Computed values

Compound; Method; Remark; Result
Cr3Si on 3C-SiC(001); r²SCAN with HSE06 band edges; this method failed its lab check; "Schottky barrier Φn 0.23 eV; Schottky barrier Φp 1.99 eV"
β-Al0.25In0.5Ga1.25O3/β-AlGaO3 on β-Ga2O3(010); a dielectric-dependent hybrid + spin-orbit coupling; this method failed a lab check: barrier for holes; valence-band offset (β-Al0.25In0.5Ga1.25O3 minus β-AlGaO3) 0.136 eV
I-42d ZnSiAs2(110) on F-43m CuBr(110); r²SCAN+rVV10; this method missed its lab check; "valence-band offset (ZnSiAs2 minus CuBr) -0.24 eV; conduction-band offset (ZnSiAs2 minus CuBr) 0.22 eV"
NbOs on amorphous ZrO2; r2SCAN meta-GGA; "a learned potential made the glass; this method failed a lab check: effective work function on HfO₂"; effective work function (EWF) 4.178 eV